Formula	System	Theory	Remark	Result
α-cristobalite SiO2(101) with 4.9 single silanols per nm²	band of the rock of CH3 bonded to C (the 3rd highest in wavenumber of 3 such; one mode per cell) at the reacting site after the step O-H* + Mo(NtBu)2(NMe2)2 → O-Mo(NtBu)2(NMe2)* + HNMe2, 1.6 nm² cell	rev-vdW-DF2	not checked against measurements; the product may have lower forms; less sure, as it couples to atoms that were held	per-cell infrared absorption intensity for light polarized normal to the surface 0.1 km/mol
otherwise hydrogen-terminated Si(110) surface	band of the Si-H stretch of SiH bonded to three Si (2 modes per cell) beside the reacting site before the step Ge2H6(g) → GeH3* + GeH3* (at two bonded surface atoms (bare Si and bare Ge)), 1.3 nm² cell	DFT-PBEsol	not checked against measurements; rough, from few k-points	IIR per cell (in-plane, x + y) 160 km/mol
NH2/NH-terminated β-Si3N4(0001) (6.0 NH2 nm⁻², 6.0 NH nm⁻²)	band of the Si-N stretch of NH2 bonded to Si (2 modes per cell) at the reacting site before the step N-H* + SiMe3Cl → N-SiMe3* + HCl, 1.5 nm² cell	r2SCAN+rVV10	not checked against measurements	per-cell infrared absorption intensity for light polarized normal to the surface 45 km/mol